| Crystal | Case | Functional | Remark | Vertical distance above the highest heavy atom of the adsorbate-free surface [Å] |
|---|---|---|---|---|
| hydroxylated monoclinic HfO2(-111) surface (2.3 terminal OH/nm², 2.3 bridging OH/nm²) | N atom (in C6H17HfN3; bonded to 2 C and Hf, and to Hf of the surface; N-C 1.48 Å, N-Hf 2.18 Å, N-surface Hf 2.39 Å) of the adsorbed product of the step O-Hf(NMe2)3* + O → O-Hf(NMe2)2(NMeCH2)* + OH (earlier: Hf(NMe2)4 binds at O-H and loses NMe2 as HNMe2), adsorbate coverage of 0.76 per nm² | r2SCAN+rVV10 | the product may have lower forms | 0.8 |